{"compound": "Al(CH₃)₃ adsorbed on the CO-precovered (8.5 nm⁻²), Al/Ni-terminated NiAl(110) surface", "system": "in-plane cell area 0.94 nm²", "method": "RPBE//rev-vdW-DF2", "remark": "the same calculation in rev-vdW-DF2 missed its lab check on clean surfaces; it may split as it lands; it binds differently on the clean surface", "ΔΔE_ads vs. clean surface (positive = weaker binding) [eV]": 0.13}
{"compound": "HCl adsorbed on Rh(111) precovered with 6.0 I per nm²", "system": "1.01 nm² cell", "method": "r2SCAN+rVV10//rev-vdW-DF2", "remark": "the same calculation in rev-vdW-DF2 missed its lab check on clean surfaces; the slab's lower magnetic state isn't used; it binds differently on the clean surface", "ΔΔE_ads vs. clean surface (positive = weaker binding) [eV]": 0.00}
{"compound": "atomic O adsorbed on Ru(0001) precovered with 1.3 dmbd per nm²", "system": "1.59 nm² cell, dmbd: 2,3-dimethylbutadiene", "method": "RPBE//rev-vdW-DF2", "remark": "the same calculation in rev-vdW-DF2 missed its lab check on clean surfaces; the clean surface's cell may differ in width", "ΔΔE_ads vs. clean surface (positive = weaker binding) [eV]": -0.07}
{"compound": "NH₃ adsorbed on a (111) iridium surface already carrying 1.9 acetylacetonate groups per square nanometer", "system": "1.61 nm² cell, acac: acetylacetonate", "method": "rev-vdW-DF2", "remark": "this method missed its lab check on clean surfaces; the clean surface's cell may differ in width", "ΔΔE_ads vs. clean surface (positive = weaker binding) [eV]": -0.10}
{"compound": "PF₃(ads) on O-precovered Mo(110) with an O areal density of 6.8 × 10^14 cm⁻²", "system": "in-plane cell area 1.75 nm²", "method": "RPBE//rev-vdW-DF2", "remark": "the same calculation in rev-vdW-DF2 missed its lab check on clean surfaces; the clean surface's cell may differ in width", "ΔΔE_ads vs. clean surface (positive = weaker binding) [eV]": 0.16}
{"compound": "SiH3 adsorbed on Ni-terminated δ-Ni2Si(100) (axes b < a < c) precovered with 1.9 (EtCp) per nm²", "system": "1.57 nm² cell", "method": "r2SCAN+rVV10//rev-vdW-DF2", "remark": "the same calculation in rev-vdW-DF2 missed its lab check on clean surfaces; the clean surface's cell may differ in width", "ΔΔE_ads vs. clean surface (positive = weaker binding) [eV]": 0.88}
{"compound": "adsorbed Si₂H₆ on Si-terminated NbSi₂(10-12) carrying 5.2 pre-adsorbed I per nm²", "system": "in-plane cell area 1.53 nm²", "method": "rev-vdW-DF2", "remark": "this method missed its lab check on clean surfaces; the surface itself rearranges; an adsorbed state may be short-lived; it may split as it lands; it binds differently on the clean surface", "ΔΔE_ads vs. clean surface (positive = weaker binding) [eV]": 0.54}
{"compound": "AlH3(N(CH3)3) adsorbed on Al-terminated RuAl(100) precovered with 2.5 acac per nm²", "system": "1.61 nm² cell, acac: acetylacetonate", "method": "RPBE//rev-vdW-DF2", "remark": "the same calculation in rev-vdW-DF2 missed its lab check on clean surfaces; the clean surface's cell may differ in width", "ΔΔE_ads vs. clean surface (positive = weaker binding) [eV]": 1.61}
{"compound": "Ir(CH₂CHCH₂)₃ adsorbed on the CH₂CHCH₂-precovered (2.8 nm⁻²), Al/Ir-terminated IrAl(110) surface", "system": "in-plane cell area 1.79 nm²", "method": "RPBE//rev-vdW-DF2", "remark": "the same calculation in rev-vdW-DF2 missed its lab check on clean surfaces; it binds differently on the clean surface", "ΔΔE_ads vs. clean surface (positive = weaker binding) [eV]": -0.02}
{"compound": "Cu(acac)2 adsorbed on Al-terminated θ-CuAl2(001) precovered with 1.6 acac per nm²", "system": "1.83 nm² cell, acac: acetylacetonate", "method": "optB88-vdW//rev-vdW-DF2", "remark": "the same calculation in rev-vdW-DF2 missed its lab check on clean surfaces; the surface itself rearranges; the layer rearranges into a higher form than its reference, and a lower one may exist; it may split as it lands; a bond is so stretched that an adsorbate may be little more than its pieces", "ΔΔE_ads vs. clean surface (positive = weaker binding) [eV]": 0.19}
{"compound": "SiH₃* on acac-precovered NiSi(111) (mixed Ni–Si termination, 1.9 acac ligands/nm²)", "system": "1.54 nm² cell, acac: acetylacetonate", "method": "r2SCAN+rVV10//rev-vdW-DF2", "remark": "the same calculation in rev-vdW-DF2 missed its lab check on clean surfaces; the clean surface's cell may differ in width", "ΔΔE_ads vs. clean surface (positive = weaker binding) [eV]": 0.11}
{"compound": "SiH3Cl adsorbed on Si-terminated NiSi2(111) precovered with 2.6 dmap per nm²", "system": "1.54 nm² cell, dmap: 1-dimethylamino-2-propoxide", "method": "optB88-vdW//rev-vdW-DF2", "remark": "the same calculation in rev-vdW-DF2 missed its lab check on clean surfaces; an adsorbed state may be short-lived; the clean surface's cell may differ in width", "ΔΔE_ads vs. clean surface (positive = weaker binding) [eV]": -0.29}
{"compound": "MoF₆ on Si-terminated tetragonal MoSi₂(112) at an initial Si adatom coverage of 16.9 × 10¹⁴ cm⁻²", "system": "in-plane cell area 1.24 nm²", "method": "rev-vdW-DF2", "remark": "this method missed its lab check on clean surfaces; the layer rearranges into a lower form than its reference; a ligand has nearly left the adsorbed molecule; the layer has a lower arrangement that the search missed", "ΔΔE_ads vs. clean surface (positive = weaker binding) [eV]": 0.20}
{"compound": "Co(iPr-dad)2 adsorbed on Co/Si-terminated CoSi(100) precovered with 20.5 Co per nm²", "system": "1.56 nm² cell, iPr-dad: 1,4-diisopropyl-1,4-diazabutadiene", "method": "optB88-vdW//rev-vdW-DF2", "remark": "the same calculation in rev-vdW-DF2 missed its lab check on clean surfaces; it binds differently on the clean surface", "ΔΔE_ads vs. clean surface (positive = weaker binding) [eV]": -2.21}
{"compound": "SiH₄(ads) on TiSi₂(111) (C54 phase, Si termination) with a precoverage of 8.8 Si/nm²", "system": "in-plane cell area 1.36 nm²", "method": "RPBE//rev-vdW-DF2", "remark": "the same calculation in rev-vdW-DF2 missed its lab check on clean surfaces; a pose with a barely broken bond is lower; an adsorbed state may be short-lived", "ΔΔE_ads vs. clean surface (positive = weaker binding) [eV]": 0.03}